First-principles data

Formula	Case	Functional	Remark	C_Q(¹⁷O) [MHz]
InGaZnO$_{4}$ (amorphous)	O atom (bonded to 1 Ga and 3 Zn; 3.77 Å from the defect) at interstitial H (charge -1; as H on metal; nearest metals In at 1.8 Å, Zn at 2.0 Å, In at 2.2 Å, In at 2.7 Å and Zn at 2.8 Å)	LAK on r²SCAN geometries	such values missed their lab check; a learned potential made the glass; usually not the lowest form at this charge	-1.49